Compound & System & Theory & Remark & Quadrupole coupling C_Q of ⁶⁷Zn [MHz] \\
\hline
low-density a-InGaZnO$_{4}$ model with ρ = 4.75 g·cm⁻³ & Zn atom (bonded to 4 O; 3.45 Å from the defect) at interstitial H (charge -1; as H on metal; nearest metals Ga at 1.7 Å, Zn at 1.7 Å, Zn at 3.4 Å, In at 3.6 Å and Zn at 3.6 Å) & HSE06 on r²SCAN geometries & such values missed their lab check; a learned potential made the glass; usually not the lowest form at this charge & -29.2 \\